When ZrO2:Tb (12.5 cat%) in the monoclinic P21/c phase with compensating V_O on 3.12% of sites (zero stress, one Zr28Tb4O62 special quasirandom structure (SQS)) is calculated with HSE06 on r²SCAN+rVV10 geometries (remark: not checked against measurements; a more distorted form of the stress-free polar phase is lower), the relative energy with respect to the ferroelectric Pca2_1 phase is -50.2 meV per formula unit.

We ran r²SCAN+rVV10 on the reaction SiH2Cl* → SiH2* + Cl* (decomposition of an adsorbed fragment; the group's Cl moves to a surface Si atom that is three or more bonds from its site, and its Si atom bonds to a surface Si atom that is two bonds from its site) at the two atoms of one dimer (Si-SiH2Cl and Si-Cl) on otherwise clean Si(001)-2×1, with one C atom in the nearest like top site that isn't bonded to the site (2.36 nm² cell) (remark: not checked against measurements; the reference surface relaxed to a lower form) and found that its ΔEr to the product at the lowest-energy site found is -0.68 eV.

When an In atom (bonded to 5 O; 3.99 Å from the defect) at an O vacancy (charge 0; the missing O was bonded to 2 In, 1 Ga and 1 Zn; nearest metals Ga at 1.4 Å, In at 2.0 Å, In at 2.2 Å, Zn at 2.6 Å and Ga at 3.2 Å) in a-In–Ga–Zn–O with cation ratio In:Ga:Zn = 3:1:1 is calculated with HSE06 on r²SCAN geometries (remark: such values missed their lab check, which had only other elements; a learned potential made the glass; it may ionize in a larger cell), the ¹¹⁵In NMR quadrupolar coupling parameter C_Q is 228 MHz.

When Rh (fcc) sigma-3 (112)[1-10] symmetric tilt grain boundary containing In (one solute per 0.71 nm² of boundary area) is calculated with DFT-r2SCAN (remark: only its sign was checked against measurements), the Rice-Wang change in work of separation per solute atom, solute at its most stable site on either fracture surface (negative if embrittling) is -1.21 eV and the change in the Griffith work of interfacial separation due to the solute (most stable site on either fracture surface) is -0.27 J/m2.

When SiHCl3* → SiCl3* + H* on the Si-terminated NbSi2(10-12) surface with 7.8 CH3/nm² preadsorbed (supercell area of 1.53 nm²) is calculated with rev-vdW-DF2 (remark: this method missed its lab check on clean surfaces' barriers; the surface itself rearranges; the layer rearranges into a higher form than its reference, and a lower one may exist; may include a further rebuilding of the surface; the saddle is mainly another motion than the bond's breaking; the clean surface's value is doubtful), the change in transition-state energy from the clean surface, with both energies relative to the gas is 1.04 eV.

We ran DD-PBE0 on an interstitial O2 molecule in amorphous Ga-Zn oxide (Ga:Zn = 1:1) (at a site beside a void where it rests at charge 0 as a triplet O2 molecule, with O bonded to Zn at 2.33 Å, and O bonded to no metal, Fermi level at the conduction band minimum, against O2 gas) (remark: a learned potential made the glass; not checked against measurements, and a related check on crystals missed; without dispersion; one site in one model) and found that its energy of formation for charge state 0 is 0.77 eV and its energy of formation for charge state -1 is -1.20 eV.

When Pd_Y in YAG (Y3Al5O12) (Ia-3d, #230) is calculated with DD-RSH-CAM, the ZPL of the conduction-band-to-defect transition (initial charge state 0) is 5.09 eV, the lattice reorganization energy λ (e⁻ capture, initial q = 0) is 1.52 eV, the ⟨ħω⟩ (e⁻ capture, initial q = 0) is 73 meV, the lower-bound estimate of the Huang–Rhys parameter S for electron trapping in charge state 0 is 20.7, the classical barrier for nonradiative electron capture in the 0 charge state is 2.11 eV and the luminescence peak if a centre of charge 0 captures an electron radiatively is 3.58 eV.

When N_O in zircon (ZrSiO4) (total magnetic moment 0 μB for q = +5 and 1 μB for q = +4, metastable configuration at q = +4) is calculated with DD-r²SCAN (remark: it has rearranged away from the named sites; the same atoms are lower as another defect; a lower electronic state was found; an unsure charge correction; one vibration describes it poorly; such barriers missed their lab check, and real ones can be far lower), the Eb,p (classical, CC diagram, q = +4 before capture) is 0.77 eV.

We ran transition-state theory with Eckart tunneling on PBE0-D3(BJ)//ωB97X-D3(BJ) on the gas-phase protolysis WH(CH3O)Cp2 + CH3OH → W(CH3O)2Cp2 + H2 (remark: the same calculation in ωB97M-V missed its lab check on rates) and found that its log10(k∞/cm³ molecule⁻¹ s⁻¹) at 100 °C is -41.7, its log10(k∞/cm³ molecule⁻¹ s⁻¹) at 200 °C is -35.9, its log10(k∞/cm³ molecule⁻¹ s⁻¹) at 300 °C is -32.0 and its log10(k∞/cm³ molecule⁻¹ s⁻¹) at 400 °C is -29.3.

When the reaction Al(CH3)3* → Al(CH3)2* + CH3* on Al-terminated RuAl(100) precovered with 3.1 (Cp) per nm² (supercell area of 1.61 nm²) is calculated with rev-vdW-DF2 (remark: this method missed its lab check on clean surfaces' barriers; the barrier may be far too high, as the path may not begin at the reactant's lowest pose), the energy barrier for the surface reaction from the adsorbed initial state is 1.60 eV and the ETS − E(gas-phase reactant) is 0.94 eV.

We ran r²SCAN ΔSCF on HSE06 geometries on a Ga atom (bonded to 4 O at 1.78 to 1.93 Å; 4.3 Å from the defect's centre; 1.1 Å into the amorphous InGaZnO4 from the interface) at C on O's site with added H (charge +5; 5.2 Å into the amorphous InGaZnO4 from the interface) in a stack of SiO2 on InGaZnO4 (both amorphous) (remark: atoms' shifts narrowly missed their lab check; one small model of the interface; includes a wider rearrangement of the stack; an unsure alignment; atoms move off their sites) and found that its XPS binding-energy shift of Ga 2p from the same atom's defect-free value is 0.65 eV.

We ran r²SCAN ΔSCF on a Te_P-Zn_Ga pair in GaP (charge 0, atom: Te with 3 Ga at 2.61 Å and 1 Zn at 2.65 Å, part of the defect) (remark: such values missed their lab check, which had only other elements; one k-point can split like atoms by about 0.3 eV) and found that its Te 3d XPS chemical shift vs. Te on the P site (q = +1) is -0.52 eV, its Te 3d initial-state CLS vs. Te_P (q = +1) is -0.55 eV and its final-state contribution to the Te 3d core-level shift relative to Te on the P site in charge state +1 is 0.03 eV.

When the gas-phase reaction MoH2Cp2 + Si(NH2)4 → MoH(NHSi(NH2)3)Cp2 + H2 (second reactant: a molecular model of an amino group; surface modeled: silicon nitride) is calculated with ωB97X-D3(BJ), the S(products) − S(reactants) at 298 K and 1 bar is -44.1 J/(mol K) and the reaction zero-point energy change ΔE_ZPE is -18.4 kJ mol⁻¹.

We ran DFT-PBEsol on randomly placed Cu atoms on Ir sites in cubic Ir (Fm-3m, #225) (12.0 defects per 100 lattice sites) and found that its electronic density of states at the Fermi energy, N(EF) is 0.95 states/(eV atom).

When a Hf atom (in C9H24HfN3; bonded to 3 N, and to O of the surface) of the adsorbed product of the step O-H* + Hf(NEtMe)4 → O-Hf(NEtMe)3* + HNEtMe on hydroxylated α-Al2O3(0001), with 5.1 terminal OH and 5.1 bridging OH per nm² (coverage 0.73 per nm²) is calculated with HSE06 ΔSCF on r²SCAN+rVV10 geometries (remark: its lab check passed, but had no case like this; its calibration, in a metal, may not carry over; the product may have lower forms; less sure for a transition metal in a compound), the binding energy Eb of the hafnium 4f7/2 level with respect to the vacuum level of the surface without adsorbates (calibrated to one measured line) is 19.92 eV.

We ran harmonic transition-state theory on RPBE//rev-vdW-DF2 on the surface dissociation step CO(ad) → C(ad) + O(ad) on Ti5Si3(0001), Si/Ti termination (remark: the program warned about an electronic state; an adsorbed atom has sunk below the surface) and found that its log10 kb (s⁻¹ per site, unit coverages) at 300 °C is -33.2.